{"formula": "Fe₀.₅Nb₁.₅O₅", "sg": "C2/c", "case": "chemically disordered alloy", "xc": "r²SCAN", "formation energy [eV/atom]": -2.38}
{"formula": "polar orthorhombic hafnium oxide", "sg": "Pca2₁", "case": "La_Hf-Sc_Hf pair", "xc": "HSE06", "metastable transition level above valence band (-1/-2) [eV]": 1.15, "metastable transition level below conduction band (-1/-2) [eV]": 4.94}
{"formula": "HgCdTeSe", "sg": "R3m", "case": "V on Cd's site", "xc": "r2SCAN+rVV10 with HSE06 band edges", "remark": "further charges may be stable", "unpaired electrons (charge +1)": 2, "unpaired electrons (charge 0)": 3}
{"formula": "InSm₃S₆", "sg": "Pnnm", "case": "(0 1 0) slab, top layer half a layer of In, then S, from the bulk band edges", "xc": "HSE06", "remark": "4f levels left out", "electron affinity [eV]": 5.03}
{"formula": "TiBa₄P₄", "sg": "P4̄3n", "case": "(2 1 0) slab, top layer BaP (out of Ba₅P), then 3 Ba (out of Ba₅P), BaP (out of Ba₂P), BaP₅, Ti, Ba₅P (out of Ba₅P₂) and Ba₂P₅, from the bulk band edges", "xc": "r2SCAN+rVV10", "electron affinity [eV]": 1.89}
{"formula": "Cr2(PO4)(P2O7)", "sg": "C2/c", "case": "neutral O vacancy, site 8f at 0.09 0.15 0.21, O-rich", "xc": "r2SCAN+U", "formation energy [eV]": 2.11}
{"formula": "TaHf₃C₄", "sg": "R3̄m", "xc": "r²SCAN", "calculated band gap with spin-orbit coupling [eV]": 0.00}
{"formula": "GaAlTe3", "sg": "Cc", "case": "interstitial Te, in the growth that favours it most", "xc": "r2SCAN+rVV10 with HSE06 band edges", "formation energy with Fermi level at valence band top (charge +2) [eV]": 1.26, "formation energy with Fermi level at valence band top (charge +1) [eV]": 1.36, "formation energy with Fermi level at valence band top (charge 0) [eV]": 1.69, "formation energy with Fermi level at valence band top (charge -1) [eV]": 3.25, "formation energy with Fermi level at valence band top (charge -2) [eV]": 4.83}